1. clean (110) surface of tungsten, reaction HfCp(NMe2)3 → C11H22HfN3* + H* (by C-H scission; HfCp(NMe2)3 = (cyclopentadienyl)tris(dimethylamido)hafnium) at a full inhibitor layer of 3-hexyne (bound by hexyne → C6H9* + ½ H2; 3.4 per nm²), less one molecule per cell,, slab cell with a surface area of 1.48 nm²: r²SCAN+rVV10 Bader charge of the reacting W atom at the transition state 0.32 e, Bader charge of the reacting C atom at the transition state -0.55 e, Bader charge of the reacting H atom at the transition state -0.20 e
2. amorphous In-Ga-Zn oxide (In:Ga:Zn = 2:1:2), Zn atom (neighbours O at 1.93, 1.97 and 2.01 Å; H at 1.62 Å; nearest metal Zn at 3.00 Å; 1.62 Å from the defect) at interstitial H (charge -1; as H on metal; nearest metals Zn at 1.6 Å, In at 2.1 Å, Zn at 2.5 Å, Ga at 2.5 Å and Zn at 3.2 Å): LAK on r²SCAN geometries (remark: such values missed their lab check; a learned potential made the glass; usually not the lowest form at this charge; includes a lasting rearrangement of the glass) quadrupole coupling C_Q of ⁶⁷Zn 19.8 MHz, field-gradient asymmetry η 0.66
3. hydroxylated α-Al2O3(0001) slab carrying 15.3 bridging OH groups per square nanometer of surface, C atom (in C6H16HfN2; bonded to 3 H and C; one of 2 alike) of the adsorbed product of the step O-H* + O-Hf(NEtMe)3* → (O)2Hf(NEtMe)2* + HNEtMe (earlier: Hf(NEtMe)4 binds at O-H and loses NEtMe as HNEtMe), adsorbed at a surface density of 0.73 × 10¹⁴ per cm²: HSE06 ΔSCF on r²SCAN+rVV10 geometries (remark: not checked against measurements; the product may have lower forms) core-level C 1s binding-energy shift (relative to C bonded to 3 H and C in gaseous Hf(NEtMe)4) -1.20 eV
4. an isolated pair of neutral Sr and Bi atoms, lowest electronic state found, spin-unrestricted: scalar-relativistic MP2 (remark: unlike r2SCAN's) net number of unpaired spins (0.45 Å apart) 7
5. dried non-crystalline SiO2 featuring exposed, strained Si sites and free OH groups at an areal density of 1.4 nm⁻², reaction SiCl4 → SiCl3* + Cl* (opening one of the surface's Si-O bonds), slab cell with a surface area of 1.45 nm²: r²SCAN+rVV10 (remark: one patch of a glass that a learned potential made; the slab has a lower form) Si-O distance at the transition state (a bond that the reaction forms) 2.21 Å, Cl-Si distance at the transition state (a bond that the reaction forms) 2.31 Å, Si-Cl distance at the transition state (a bond that the reaction breaks) 2.15 Å, O-Si distance at the transition state (a bond that the reaction breaks) 1.81 Å, lower bound on the transition state's imaginary frequency 125 cm-1, zero-point correction to the transition-state energy (relative to the separated reactants) 0.00 eV
6. amorphous HfO2 with 6.7 OH/nm², reaction [C2H5O]* + Hf(OtBu)4 → OtBu* + [C2H5O]Hf(OtBu)3 (Hf(OtBu)4 = tetrakis(tert-butoxo)hafnium) at a full inhibitor layer of ethanol (bound by EtOH + OH* → C2H5O* + H2O; 5.9 per nm²), slab cell with a surface area of 1.19 nm²: optB88-vdW//r²SCAN+rVV10 (remark: not checked against measurements; one patch of a glass that a learned potential made; the separated products may be too high) reaction energy (from the separated reactants to the separated products) 0.53 eV
7. O vacancy close to the o-Hf0.5Zr0.5O2(100)/a-SiO2 heterointerface, 1.8 Å into the orthorhombic Hf0.5Zr0.5O2 from interface 2, at a site bonded to 1 Hf + 2 Zr, Fermi level at the VBM of orthorhombic Hf0.5Zr0.5O2, against O2 molecules: HISS (remark: one site in one model; not checked against measurements) formation energy (charge +1) 2.11 eV, formation energy (charge 0) 6.79 eV, formation energy (charge -1) 12.58 eV, formation energy (charge -2) 18.31 eV
8. β-Ga2O3 [C2/m], Ge on Ga's site, in its lowest form at each charge: DD-r²SCAN (remark: not checked against measurements) lowest principal value of the elastic dipole (positive if it expands the crystal) (charge +1, Fermi level at the valence band top) -1.5 eV, middle principal value of the elastic dipole (positive if it expands the crystal) (charge +1, Fermi level at the valence band top) -1.4 eV, highest principal value of the elastic dipole (positive if it expands the crystal) (charge +1, Fermi level at the valence band top) -0.4 eV